Calculations on CsRb3Tl2Br6 (C2/m) with r2SCAN+rVV10 yield a theoretical smallest direct gap including spin–orbit coupling (SOC) of 3.74 eV. Calculations on tetragonal HfZrSb (P4/nmm, tetragonal) with r²SCAN yield an intraband plasma frequency of 4.03 eV, an RMS Fermi velocity of 4.72 ×10⁵ m/s, a ρλ of 15.8 ×10⁻¹⁶ Ω m², a minimum plasma frequency of 2.49 eV, a largest principal value of ω_p of 4.61 eV and a ρλ along the most favorable axis of 12.6 ×10⁻¹⁶ Ω m². Calculations on monoclinic SrAu4In5 (C2/m, monoclinic) with r²SCAN yield a formation energy per atom of -0.4 eV per atom. With r²SCAN, we obtain for monoclinic Ti2FeSi2 (C2/m, monoclinic) a bulk modulus K of 149 GPa.